Calculations on BaSrHfZrO6 [P2/m] with SCAN (remark: doubtful) yield a directionally averaged hole effective mass (harmonic mean) of 1.260 mₑ.
Calculations on Pb<sub>2</sub>ZnO<sub>3</sub> (lead zinc oxide) [Immm] with PBE yield a directionally averaged hole effective mass (harmonic mean) of 0.320 mₑ.
With PBEsol+D3(BJ), we obtain for InGa<sub>2</sub>AlS<sub>6</sub> (indium gallium aluminum sulfide) [Cm] (remark: doubtful) a directionally averaged hole effective mass (harmonic mean) of 1.032 mₑ.
Calculations on ZrPtS<sub>4</sub> (zirconium platinum sulfide) [P2/m] with PBE+D3(BJ) yield a directionally averaged hole effective mass (harmonic mean) of 0.534 mₑ.
With AM05, we obtain for TiGeO<sub>4</sub> [P-42<sub>1</sub>m] a directionally averaged hole effective mass (harmonic mean) of 1.617 mₑ.
Calculations on rutile germanium dioxide [P4<sub>2</sub>/mnm] (-1.6% axial strain in the [100] direction) with PBEsol yield a directionally averaged hole effective mass (harmonic mean) of 1.410 mₑ, an E<sub>strain</sub> of 1.425 meV atom⁻¹ and a σ (uniaxial, tension positive) of -2.764 GPa.
Calculations on Cs2KYCl6 [Fm-3m] with PBEsol (remark: doubtful) yield a directionally averaged hole effective mass (harmonic mean) of 2.245 mₑ.
Calculations on InAlSb<sub>2</sub> (indium aluminum antimonide) [P3m1] with r2SCAN yield a directionally averaged hole effective mass (harmonic mean) of 0.144 mₑ, a polycrystalline shear modulus in the Voigt-Reuss-Hill approximation of 26.59 GPa, an E<sub>Hill</sub> of 67.59 GPa, a c<sub>11</sub> of 87.67 GPa and a c<sub>12</sub> of 33.70 GPa.
With SCAN, we obtain for Al<sub>4</sub>As<sub>3</sub>P [P-43m] a directionally averaged hole effective mass (harmonic mean) of 0.283 mₑ, a polycrystalline shear modulus in the Voigt-Reuss-Hill approximation of 45.73 GPa, an E<sub>Hill</sub> of 114.9 GPa, a c<sub>11</sub> of 118.6 GPa and a c<sub>12</sub> of 58.29 GPa.
With r2SCAN, we obtain for rhombohedral perovskite potassium niobate (remark: doubtful) a directionally averaged hole effective mass (harmonic mean) of 1.689 mₑ.
Calculations on chalcopyrite lithium indium diselenide [I-42d] with PBE+D3(BJ) yield a directionally averaged hole effective mass (harmonic mean) of 0.435 mₑ.
With PBEsol, we obtain for Ta₂ScLaO₈ [P2] (with the lattice vectors of YScTa₂O₈) (remark: doubtful) a directionally averaged hole effective mass (harmonic mean) of 1.809 mₑ.
Calculations on Ga<sub>4</sub>PAs<sub>3</sub> [R3m] with PW91 yield a directionally averaged hole effective mass (harmonic mean) of 0.078 mₑ.
Calculations on α-gallium phosphate [P3<sub>1</sub>21] ((0001)-plane biaxial strain: +2.4%) with LDA (remark: doubtful) yield a directionally averaged hole effective mass (harmonic mean) of 4.978 mₑ.
Calculations on InGa<sub>7</sub>Se<sub>7</sub>S [P3m1] with PBE+D3(BJ) yield a directionally averaged hole effective mass (harmonic mean) of 0.236 mₑ.
Calculations on NaPF<sub>4</sub> [Cmcm] with PBEsol yield a directionally averaged hole effective mass (harmonic mean) of 2.525 mₑ.